* orthorhombic WHfSi (Pnma): r2SCAN mean interband ε2 from 800 to 2500 nm 35
* orthorhombic Zr2P (Pnma): r2SCAN mean interband ε2 from 800 to 2500 nm 36
* orthorhombic InLa2N (Cmcm): r2SCAN mean interband ε2 from 800 to 2500 nm 22
* half-Heusler SnPtMn: r2SCAN mean interband ε2 from 800 to 2500 nm 18